Simulation summary

When the defect pair of interstitial nitrogen and off-center fluorine substituting for molybdenum in Mo (Im-3m) (supercell: 108 sites, separation: 2.30 Å, shared host neighbors: none, Mo neighbors: 3 for F, 5 for N) is calculated with r2SCAN meta-GGA, the shortest N-Mo distance is 1.98 Å.